Computed values

Crystal; Symmetry; Theory; p-type doping limit relative to the valence band maximum [eV]; n-type pinning energy below the CBM [eV]; Lower of the two doping limits, each measured into the gap from its band edge [eV]
Li2Cd2S3; R-3m; the study of doping limits (r2SCAN, against HSE06's band edges); 0.49; 0.75; 0.49